DFT results

According to revPBE+D3(BJ), Al3GaAs4 [P-43m] (-1.5% biaxial strain in the (111) plane) has a theoretical minimum direct energy gap of 1.301 eV. Measurements on unstrained Ga0.25Al0.75As (alloy, F-43m) find a smallest direct gap of 2.42 eV (300 K, Schottky barrier photoresponse).